Calculated properties

We ran r2SCAN+rVV10 on PSe2Y4 (R-3m) and found that its mean Bader charge (Y) is 1.28 e, its mean Bader charge (P) is -2.03 e and its mean Bader charge (Se) is -1.55 e.